compound & space group & functional & result \\
\hline
Ag1 Br3 Sn1 & No. 11 & r²SCAN+rVV10 & average Bader volume of Ag 20.1 Å3; average Bader volume of Sn 24.8 Å3; average Bader volume of Br 32.9 Å3 \\
At1 Br4 Cs5 & No. 71 & r²SCAN+rVV10 & average Bader volume of Cs 41.6 Å3; average Bader volume of At 66.1 Å3; average Bader volume of Br 49.7 Å3 \\
RbFeTeO6 & P312 & r²SCAN+U & average Bader volume of Rb 27.0 Å3; average Bader volume of Fe 6.4 Å3; average Bader volume of Te 8.8 Å3; average Bader volume of O 15.2 Å3 \\
B3 Mn1 Ti1 & No. 63 & r²SCAN & average Bader volume of Ti 8.0 Å3; average Bader volume of Mn 9.5 Å3; average Bader volume of B 8.4 Å3 \\
Sr2Mg3Ag2 & C2/m & r²SCAN & average Bader volume of Sr 23.2 Å3; average Bader volume of Mg 17.1 Å3; average Bader volume of Ag 47.4 Å3 \\
Pt1 Si2 Sr1 Zn1 & No. 119 & r²SCAN & average Bader volume of Sr 17.1 Å3; average Bader volume of Pt 24.3 Å3; average Bader volume of Zn 14.3 Å3; average Bader volume of Si 18.0 Å3 \\
Al2 Si3 Sr2 & No. 12 & r²SCAN & average Bader volume of Sr 20.1 Å3; average Bader volume of Al 9.7 Å3; average Bader volume of Si 37.3 Å3 \\
La2 Pt1 Zn5 & No. 63 & r²SCAN & average Bader volume of La 22.2 Å3; average Bader volume of Pt 29.2 Å3; average Bader volume of Zn 17.6 Å3 \\
SrGaBi & Pnma & r²SCAN+rVV10 & average Bader volume of Sr 21.3 Å3; average Bader volume of Ga 25.3 Å3; average Bader volume of Bi 48.5 Å3 \\
Hf2 In1 Zn2 & No. 127 & r²SCAN & average Bader volume of Hf 16.6 Å3; average Bader volume of Zn 18.0 Å3; average Bader volume of In 23.3 Å3 \\
orthorhombic TbCrO$_3$ & - & r²SCAN+U & average Bader volume of Tb 13.2 Å3; average Bader volume of Cr 7.4 Å3; average Bader volume of O 11.5 Å3 \\
Ir4 Mg3 Ti1 & No. 123 & r²SCAN & average Bader volume of Mg 4.7 Å3; average Bader volume of Ti 8.6 Å3; average Bader volume of Ir 23.6 Å3 \\
Co2 H12 Yb3 & No. 164 & r²SCAN & average Bader volume of Yb 15.0 Å3; average Bader volume of Co 10.7 Å3; average Bader volume of H 6.7 Å3 \\
Cs3 Nb2 O8 Pu1 & No. 164 & r²SCAN+U & average Bader volume of Cs 35.3 Å3; average Bader volume of Pu 18.7 Å3; average Bader volume of Nb 11.5 Å3; average Bader volume of O 18.7 Å3 \\
C$_{18}$H$_{13}$ClN$_2$O & No. 2 & r²SCAN+rVV10 & average Bader volume of C 10.0 Å3; average Bader volume of H 6.5 Å3; average Bader volume of O 16.0 Å3; average Bader volume of N 18.9 Å3; average Bader volume of Cl 31.6 Å3 \\
Ca4CeTh3As8 & R-3m & r²SCAN+rVV10 & average Bader volume of Ca 14.4 Å3; average Bader volume of Ce 20.6 Å3; average Bader volume of Th 22.9 Å3; average Bader volume of As 35.7 Å3 \\